r2SCAN meta-GGA predicts that V4Ga3 (I4/mmm) has a G of 70 GPa and a tensile modulus of 174 GPa.
r2SCAN meta-GGA gives CoIn8Tm2 (P4/mmm, #123) a G of 35 GPa and a tensile modulus of 89 GPa.
r²SCAN+rVV10 gives Cs3Tl7Bi4 (Immm) a G of 8 GPa and a tensile modulus of 20 GPa.
r²SCAN+rVV10 predicts that Hf2O6Ti (P42/mnm, #136) has a G of 111 GPa and a tensile modulus of 288 GPa.
r²SCAN+rVV10 gives BiRbS2 (R-3m, #166) a G of 25 GPa and a tensile modulus of 63 GPa.
r²SCAN+rVV10 predicts that Cs2Hg3I8 (Cm, #8) has a G of 5 GPa and a tensile modulus of 12 GPa.
r2SCAN meta-GGA predicts that Br6IrMg (C2, #5) has a G of 6 GPa and a tensile modulus of 16 GPa.
r²SCAN+U gives Mg3MnO4 (R-3m, #166) a G of 112 GPa and a tensile modulus of 273 GPa.